Calculated properties

PBE+D3(BJ) gives 2H-SnS2 (space group P-3m1) (sheared by +4.5% between the [11-20] and [1-100] axes) a mean nearest-neighbor separation of 2.553 Å, a shortest S–X distance (X in the first shell) of 2.553 Å and a largest S–ligand distance in the first coordination shell of 2.613 Å.
r²SCAN+D3(BJ) predicts that HfSnSe2Te2 (space group Pm) (ε_biax = +2.4% in the (100) plane, all other strains zero) has a mean nearest-neighbor separation of 2.751 Å, a shortest Te–X distance (X in the first shell) of 2.920 Å and a largest Te–ligand distance in the first coordination shell of 2.975 Å.
DFT (PBEsol) gives a two-dimensional crystal of GeSiO3 (lattice fixed to that of GeTiO3) a mean nearest-neighbor separation of 1.887 Å, a height difference Δz between the highest and lowest atoms of 3.781 Å and an average distance from the Si site to its 6 nearest neighbors of 1.845 Å.
DFT (PBEsol) gives ordered Mg0.5Zn0.5GeO3 (space group R3) (+1.6% axial strain along [0001] at fixed cross-section) a mean nearest-neighbor separation of 1.916 Å, a shortest Zn–X distance (X in the first shell) of 1.996 Å and a largest Zn–ligand distance in the first coordination shell of 1.996 Å.
DFT (PBEsol) gives NaLiNb2O6 (space group R3) (+3.6% biaxial strain in the (0001) plane, other dimensions held) a mean nearest-neighbor separation of 1.970 Å, a shortest Nb–X distance (X in the first shell) of 1.882 Å and a largest Nb–ligand distance in the first coordination shell of 2.155 Å.
DFT (PBEsol) gives ZrGeO4 (space group C2/m) (lattice fixed to that of ZrTiO4) a mean nearest-neighbor separation of 1.898 Å and an average distance from the Ge site to its 6 nearest neighbors of 1.983 Å.
r2SCAN meta-GGA predicts that Pd3Ag3Sn2 (space group Pmm2) (ε_biax = -2.4% in the (100) plane, all other strains zero) has a mean nearest-neighbor separation of 2.783 Å, a shortest Ag–X distance (X in the first shell) of 2.757 Å and a largest Ag–ligand distance in the first coordination shell of 2.937 Å.
DFT (PBE) gives WO3 (space group Cmcm) (-3% axial strain in the [100] direction) (remark: doubtful) a mean nearest-neighbor separation of 1.811 Å and a shortest O–X distance (X in the first shell) of 1.779 Å.
DFT (PBEsol) gives MnFe3 (space group P2/m) (sheared by +2.25% between the [001] and [010] axes) a mean nearest-neighbor separation of 2.388 Å, a shortest Mn–X distance (X in the first shell) of 2.387 Å and a largest Mn–ligand distance in the first coordination shell of 2.434 Å.
r2SCAN meta-GGA gives a two-dimensional crystal of ZrNCl (+1.5% in-plane uniaxial strain perpendicular to the shortest lattice vector, other dimensions fixed) a mean nearest-neighbor separation of 2.349 Å, a height difference Δz between the highest and lowest atoms of 6.188 Å, a shortest Zr–X distance (X in the first shell) of 2.146 Å and a largest Zr–ligand distance in the first coordination shell of 2.157 Å.
DFT (PBE) predicts that ZrSi2 (space group Fddd) (lattice fixed to that of TaSi2) has a mean nearest-neighbor separation of 2.558 Å and an average distance from the Zr site to its 14 nearest neighbors of 2.879 Å.
DFT (PBE) predicts that rutile GeO2 (space group P4_2/mnm) (ε_biax = -3% in the (001) plane, all other strains zero) has a mean nearest-neighbor separation of 1.876 Å, a shortest O–X distance (X in the first shell) of 1.876 Å and a largest O–ligand distance in the first coordination shell of 1.886 Å.
DFT (PBEsol) predicts that ordered Hf0.5Zr0.5GeO4 (space group I-4) (-4.5% axial strain along [001] at fixed cross-section) has a mean nearest-neighbor separation of 1.827 Å, a shortest Zr–X distance (X in the first shell) of 2.134 Å and a largest Zr–ligand distance in the first coordination shell of 2.182 Å.
DFT (PBEsol) gives ScF3 (space group P-3m1) (remark: doubtful) a mean nearest-neighbor separation of 2.098 Å, a cell parameter a of 3.695 Å, a c of 4.030 Å and an average distance from the Sc site to its 8 nearest neighbors of 2.140 Å.
DFT (PBE) predicts that PtAsCu6 (space group Fm-3m) (on the lattice of PdPtCu6) has a mean nearest-neighbor separation of 2.633 Å and an average distance from the As site to its 12 nearest neighbors of 2.633 Å.
DFT (PBE) gives CaSnF4 (space group P2_1) (remark: doubtful) a mean nearest-neighbor separation of 2.249 Å.
DFT (PBEsol) predicts that ordered In0.5Ga0.5N (space group P3m1) (ε_biax = +2.4% in the (0001) plane, all other strains zero) has a mean nearest-neighbor separation of 2.035 Å, a shortest Ga–X distance (X in the first shell) of 1.944 Å and a largest Ga–ligand distance in the first coordination shell of 2.066 Å.
r2SCAN meta-GGA gives a sheet of SnSiSSe3 (+1.2% biaxial strain in its plane) a mean nearest-neighbor separation of 2.495 Å, a height difference Δz between the highest and lowest atoms of 3.049 Å, a shortest Sn–X distance (X in the first shell) of 2.601 Å and a largest Sn–ligand distance in the first coordination shell of 2.696 Å.
DFT (PBEsol) gives W3Ge2Si4 (space group C2/m) (+4.5% shear strain between [001] and [010]) a mean nearest-neighbor separation of 2.589 Å, a shortest Si–X distance (X in the first shell) of 2.579 Å and a largest Si–ligand distance in the first coordination shell of 2.719 Å.
DFT (PBEsol) gives CdCoF4 (space group Cmmm) (sheared by +4.5% between the [001] and [100] axes) a mean nearest-neighbor separation of 2.052 Å, a shortest Co–X distance (X in the first shell) of 1.987 Å and a largest Co–ligand distance in the first coordination shell of 2.078 Å.
DFT (PBE) gives LaGaSc2O6 (space group R3) (lattice fixed to that of LaGaAl2O6) a mean nearest-neighbor separation of 1.976 Å and an average distance from the Sc site to its 6 nearest neighbors of 2.056 Å.
DFT (PBEsol) predicts that a two-dimensional crystal of PbS has a mean nearest-neighbor separation of 2.657 Å, a height difference Δz between the highest and lowest atoms of 2.813 Å, a cell parameter a of 4.161 Å and an average distance from the Pb site to its 3 nearest neighbors of 2.850 Å.
DFT (PBEsol) predicts that Ge3C (space group P3m1) (-2.4% axial strain along [11-20] at fixed cross-section) has a mean nearest-neighbor separation of 2.132 Å, a shortest C–X distance (X in the first shell) of 1.988 Å and a largest C–ligand distance in the first coordination shell of 2.157 Å.
DFT (PBE) predicts that RhPt2Ni (space group P3m1) (on the lattice of RhCo2Ni) has a mean nearest-neighbor separation of 2.458 Å and an average distance from the Pt site to its 12 nearest neighbors of 2.603 Å.